{"formula": "RhPd4Al5", "sg": "P4/mmm", "xc": "r2SCAN meta-GGA", "permittivity at 633 nm (ε1)": -7.0, "permittivity at 633 nm (ε2)": 4.0}
{"formula": "strontium tantalum oxide SrTaO₃", "sg": "P4/mbm", "xc": "r2SCAN meta-GGA", "permittivity at 633 nm (ε1)": -1.7, "permittivity at 633 nm (ε2)": 0.42}
{"formula": "Ni3Ti-type TiPd₃", "xc": "r2SCAN meta-GGA", "permittivity at 633 nm (ε1)": 6.3, "permittivity at 633 nm (ε2)": 57}
{"formula": "Mg-In-Sn compound MgIn₂Sn", "sg": "P4/mmm", "xc": "r2SCAN meta-GGA", "permittivity at 633 nm (ε1)": -35, "permittivity at 633 nm (ε2)": 23}
{"formula": "Fe-Ru compound FeRu", "sg": "P4/mmm", "xc": "r2SCAN meta-GGA", "permittivity at 633 nm (ε1)": -3.9, "permittivity at 633 nm (ε2)": 36}
{"formula": "Zr₅Si₃S", "sg": "P6₃/mcm", "xc": "r2SCAN meta-GGA", "permittivity at 633 nm (ε1)": 6.9, "permittivity at 633 nm (ε2)": 19}
{"formula": "NpPo", "sg": "R3̄m", "xc": "r2SCAN+rVV10", "permittivity at 633 nm (ε1)": 1.2, "permittivity at 633 nm (ε2)": 7.4}
{"formula": "Nb-Ir compound Nb₅Ir", "sg": "Cmmm", "xc": "r2SCAN meta-GGA", "permittivity at 633 nm (ε1)": -15, "permittivity at 633 nm (ε2)": 33}
{"formula": "Y-Ir-Al compound Y₂IrAl₈", "sg": "P4/mmm", "xc": "r2SCAN meta-GGA", "permittivity at 633 nm (ε1)": 1.1, "permittivity at 633 nm (ε2)": 24}
{"formula": "Pd-Cu-Au compound Pd₃Cu₄Au", "sg": "P4/mmm", "xc": "r2SCAN meta-GGA", "permittivity at 633 nm (ε1)": -9.9, "permittivity at 633 nm (ε2)": 17}
{"formula": "Ba-Sc-Pt compound BaScPt", "sg": "P4/nmm", "xc": "r2SCAN+rVV10", "permittivity at 633 nm (ε1)": -4.6, "permittivity at 633 nm (ε2)": 13}
{"formula": "LaPtGa", "sg": "Pnma", "xc": "r2SCAN meta-GGA", "permittivity at 633 nm (ε1)": -1.3, "permittivity at 633 nm (ε2)": 13}
{"formula": "Ti-Mn-Pt compound Ti₃Mn₂Pt", "sg": "P4/mmm", "xc": "r2SCAN meta-GGA", "permittivity at 633 nm (ε1)": 10, "permittivity at 633 nm (ε2)": 32}
{"formula": "Sc2CuB6", "sg": "Pbam", "xc": "r2SCAN meta-GGA", "permittivity at 633 nm (ε1)": 3.7, "permittivity at 633 nm (ε2)": 13}
{"formula": "Ti3Ni2Si4", "sg": "C2/m", "xc": "r2SCAN meta-GGA", "permittivity at 633 nm (ε1)": 3.0, "permittivity at 633 nm (ε2)": 19}
{"formula": "Y-Zn-Al compound YZn₂Al₃", "sg": "C2/m", "xc": "r2SCAN meta-GGA", "permittivity at 633 nm (ε1)": -6.9, "permittivity at 633 nm (ε2)": 33}
{"formula": "Ga-Al compound Ga₁₇Al₁₂", "sg": "I4̄3m", "xc": "r2SCAN meta-GGA", "permittivity at 633 nm (ε1)": -60, "permittivity at 633 nm (ε2)": 21}
{"formula": "Ir-Cu compound IrCu₂", "sg": "C2/m", "xc": "r2SCAN meta-GGA", "permittivity at 633 nm (ε1)": -3.9, "permittivity at 633 nm (ε2)": 25}
{"formula": "Ti2Ta4Nb5", "sg": "P-1", "xc": "r2SCAN meta-GGA", "permittivity at 633 nm (ε1)": -4.7, "permittivity at 633 nm (ε2)": 12}
{"formula": "Sc-Ni-Cu-Zn compound Sc₃NiCu₂Zn₃", "sg": "P6̄2m", "xc": "r2SCAN meta-GGA", "permittivity at 633 nm (ε1)": -0.49, "permittivity at 633 nm (ε2)": 19}
{"formula": "YRu₂GeSi", "sg": "I4mm", "xc": "r2SCAN meta-GGA", "permittivity at 633 nm (ε1)": 6.0, "permittivity at 633 nm (ε2)": 16}
{"formula": "magnesium platinum oxide MgPt₂O₆", "sg": "P3̄1m", "xc": "r2SCAN meta-GGA", "permittivity at 633 nm (ε1)": 3.9, "permittivity at 633 nm (ε2)": 2.7}
{"formula": "Ni-Rh-Ga compound NiRh₃Ga₂", "sg": "P4/mmm", "xc": "r2SCAN meta-GGA", "permittivity at 633 nm (ε1)": -1.1, "permittivity at 633 nm (ε2)": 32}
{"formula": "scandium rhodium phosphide ScRh₆P₄", "sg": "P6̄", "xc": "r2SCAN meta-GGA", "permittivity at 633 nm (ε1)": 9.6, "permittivity at 633 nm (ε2)": 20}
{"formula": "TbWC2", "sg": "Pnma", "xc": "r2SCAN meta-GGA", "permittivity at 633 nm (ε1)": 5.4, "permittivity at 633 nm (ε2)": 19}
{"formula": "Ir-Zn compound IrZn₅", "sg": "Cmmm", "xc": "r2SCAN meta-GGA", "permittivity at 633 nm (ε1)": -3.8, "permittivity at 633 nm (ε2)": 18}
{"formula": "ScMn3B2", "sg": "P6/mmm", "xc": "r2SCAN meta-GGA", "permittivity at 633 nm (ε1)": 5.0, "permittivity at 633 nm (ε2)": 18}
{"formula": "Y-Ni-Pt-Ga compound YNiPtGa", "sg": "P6₃mc", "xc": "r2SCAN meta-GGA", "permittivity at 633 nm (ε1)": -5.4, "permittivity at 633 nm (ε2)": 14}
{"formula": "Ca-Cu-Al compound CaCu₂Al₃", "sg": "P6/mmm", "xc": "r2SCAN meta-GGA", "permittivity at 633 nm (ε1)": -8.2, "permittivity at 633 nm (ε2)": 28}
{"formula": "La-Pd-Pt-Ga compound LaPdPtGa", "sg": "P3̄m1", "xc": "r2SCAN meta-GGA", "permittivity at 633 nm (ε1)": -1.5, "permittivity at 633 nm (ε2)": 9.7}
{"formula": "ordered Sr₀.₅Ca₀.₅Sn", "sg": "Pmc2₁", "xc": "r2SCAN meta-GGA", "permittivity at 633 nm (ε1)": 18, "permittivity at 633 nm (ε2)": 19}
{"formula": "Sr2Pd4Ga3Sn", "sg": "P-4m2", "xc": "r2SCAN meta-GGA", "permittivity at 633 nm (ε1)": -14, "permittivity at 633 nm (ε2)": 9.8}